Calculated properties

Task: estimate the DFT-PBE result for the (11-20) surface of NaHFCl [R3m] (6.1 Å film).
Answer: specific surface energy 0.13 J/m²

Q: What does DFT-PBEsol give for the (100) surface of RuCuAl4 [P21/m] (8.2 Å film)?
A: The specific surface energy is 1.57 J/m².

Q: What does SevenNet-l3i5+D3(BJ) (machine-learned potential) give for the (11-20) surface of ScIn2GaN4 [R-3m] (8.0 Å film)?
A: The specific surface energy is 1.85 J/m².

Q: What does r2SCAN+rVV10 give for the (100) surface of GaBP2 [P-4m2] (5.3 Å film) (remark: doubtful: it includes the strain energy of another functional's geometry)?
A: The specific surface energy is 1.34 J/m².

Task: estimate the r2SCAN+rVV10 result for the (010) surface of TiRuO4 [Cmmm] (13.2 Å film) (remark: doubtful: it includes the strain energy of another functional's geometry).
Answer: specific surface energy 0.91 J/m²

Task: estimate the PET-MAD-S 1.6 (machine-learned potential) result for a (001) slab of lithium aluminum oxide [No. 92] (thickness t = 11.0 Å).
Answer: specific surface energy 1.83 J/m²

Task: estimate the PBEsol+U result for a (100) slab of TiIrO₄ [No. 65] (thickness t = 12.8 Å) (remark: doubtful: it includes the strain energy of another functional's geometry).
Answer: specific surface energy 1.58 J/m²

Task: estimate the SevenNet-0 (machine-learned potential) result for a (110) slab of half-Heusler ScPdSb (thickness t = 4.4 Å).
Answer: specific surface energy 0.99 J/m²